Compound  Space group  Case  Method  Remark  Result
AsS$_2$  #4  substitutional cobalt impurity at the sulfur site (site 3 of 8), site fraction 1/16  DFT (LDA)  -  net magnetic moment of the simulation cell (spin only) 1 Bohr magnetons; largest atomic spin magnetic moment 0.863 Bohr magnetons
MgPbSnS$_3$  #156  substitutional germanium impurity at the tin site, site fraction 1/4  hybrid DFT (HSE06)  -  calculated max. energy gap near E$_F$ 0.703 eV; calculated energy gap between occupied and unoccupied states 0.703 eV
(100)-oriented BaIr$_2$As$_2$ surface  #139  film thickness 8.1 Å  hybrid DFT (HSE06)  -  calculated electronic band gap 0.00 eV
ordered Sn$_{0.5}$Ge$_{0.5}$Se$_2$  #1  -  DFT (PBEsol)  -  calculated density 4.462 g/cc; mean nearest-neighbour distance 2.424 Å; a 7.200 Å; lattice parameter b 7.334 Å; c 12.44 Å; average distance from Ge to its 4 nearest neighbors 2.381 Å
magnesium orthosilicate (Mg$_2$SiO$_4$)  #36  substitutional zirconium impurity at the magnesium site (4-fold site), site fraction 1/12  N12  doubtful: the moment doesn't fit the electron count, so bands are partly filled on this k-mesh  net magnetic moment of the simulation cell (spin only) 1.875 Bohr magnetons; largest atomic spin magnetic moment 1.142 Bohr magnetons
ilmenite-type CuVO$_3$  #148  substitutional ruthenium impurity at the copper site, site fraction 1/8  r²SCAN+D3(BJ)-ATM  -  calculated energy gap between occupied and unoccupied states 0.000 eV
GdAgCu4  F-43m  Li substituting for Cu, 1 in 16  DFT (PBEsol)  -  a 7.065 Å; average nearest-neighbor distance at the 6-coordinate dopant site 2.518 Å; volume change per atom 0.499 %
NbW3Se4Te4  Pm  neutral Nb-on-Te antisite (site 2 of 4), 24-atom cell, from the pure elements  PET-MAD-S 1.6 (machine-learned potential)  doubtful: it includes the strain energy of another functional's geometry  defect formation enthalpy ΔH$_f$ 2.47 eV
ScTaCo2Bi2  Pmn21  (100) surface, 8.6 Å film  SG4  -  conduction band minimum below the vacuum level 3.85 eV
Hf$_2$Pd$_2$Te$_7$Cl  #8  widely separated impurity pair  MS-PBEl  doubtful: it includes the strain energy of another functional's geometry  defect–defect interaction energy (negative if attractive) -0.788 eV
Ca$_3$Pd$_7$Ag$_2$  #12  neutral silver vacancy, 36-atom supercell, referenced to the pure elements  DFT (r2SCAN)  -  defect formation enthalpy ΔH$_f$ 0.78 eV
RuBiPb  #43  -  WC  -  near-Fermi-level density of states (DOS, window half-width ≈ 0.4 eV) 0.775 states/eV per atom
Ta$_3$B$_2$  #127  substitutional niobium impurity at the tantalum site (12-fold site), site fraction 1/24  hybrid DFT (HSE06)  -  energy of substitution 0.02 eV
barium hexafluoronickelate(IV) (BaNiF$_6$)  #166  (11-20) slab, film thickness 7.3 Å  HISS+SOC  -  ionization energy 11.55 eV
MnAsSe4  -  neutral Mn vacancy in a sheet, 36-atom cell  DFT (LDA)  -  vacuum work function 5.77 eV
(010)-oriented Sc$_2$InN$_3$ surface  #59  film thickness 9.1 Å  EV93  -  ionization energy 3.30 eV
Sr$_2$Zr$_3$O$_8$  #12  -  hybrid DFT (HSE06)  -  ΔE$_f$ -3.42 eV/atom
ScNiCu  #107  substitutional palladium impurity at the copper site, site fraction 1/9  hybrid DFT (HSE06)  -  energy of substitution -0.99 eV
Nb$_4$SbSe$_8$  #216  -  DFT (PBEsol)  -  average volume per atom 22.7 A^3/atom
ordered HfSnS$_{1.5}$Se$_{2.5}$  #156  neutral hafnium vacancy (next to 6 Se), cell size N$_{atoms}$ = 36  PBEsol+SOC  doubtful: the moment doesn't fit the electron count, so bands are partly filled on this k-mesh  net magnetic moment of the simulation cell (spin only) 1.141 Bohr magnetons; largest atomic spin magnetic moment 0.123 Bohr magnetons; magnitude of the largest atomic orbital magnetic moment 0.001 Bohr magnetons
(11-20)-oriented SrBeSbH surface  #156  film thickness 16.8 Å  DFT (r2SCAN)  -  specific surface energy 0.77 J/m^2
YHf2Zr3N6  C2/m  -  DFT (r2SCAN)  -  minimum distance between any two atoms 2.251 Å
TiPtSi  #186  substitutional gold impurity at the platinum site, site fraction 1/12  DFT (LDA)  -  near-Fermi-level density of states (DOS, window half-width ≈ 0.4 eV) 0.500 states/eV per atom
(010)-oriented Li$_3$SbNi$_2$O$_6$ surface  #12  film thickness 13.4 Å  DFT (r2SCAN)  -  ionization energy 5.11 eV
Ti$_2$Ru$_3$Ga  #164  neutral titanium antisite on the ruthenium site (next to 1 Ga, 6 Ru and 7 Ti), cell size N$_{atoms}$ = 36  hybrid DFT (HSE06)  -  near-Fermi-level density of states (DOS, window half-width ≈ 0.4 eV) 0.350 states/eV per atom
PtFeO2  R-3m  (11-20) surface, 8.3 Å film  DFT (PBEsol)  doubtful  specific surface energy 1.49 J/m^2
CuTiZrS$_4$  #74  -  DFT (r2SCAN)  -  near-Fermi-level density of states (DOS, window half-width ≈ 0.4 eV) 0.463 states/eV per atom
MgScNO  #123  -  DFT (PBEsol)  -  calculated max. energy gap near E$_F$ 0.758 eV; calculated energy gap between occupied and unoccupied states 0.758 eV
MgLa$_2$Ge$_2$  #127  -  hybrid DFT (HSE06)  -  near-Fermi-level density of states (DOS, window half-width ≈ 0.4 eV) 0.268 states/eV per atom
W$_2$IrRh  #123  -  r²SCAN+SOC  doubtful: it includes the strain energy of another functional's geometry  ΔE$_f$ -0.21 eV/atom
Ta$_6$Nb$_2$CN$_3$  #10  -  hybrid DFT (HSE06)  -  near-Fermi-level density of states (DOS, window half-width ≈ 0.4 eV) 0.330 states/eV per atom
Hf$_3$Ir$_2$Au$_3$  #189  neutral iridium vacancy, cell size N$_{atoms}$ = 24  MS1  -  near-Fermi-level density of states (DOS, window half-width ≈ 0.4 eV) 0.537 states/eV per atom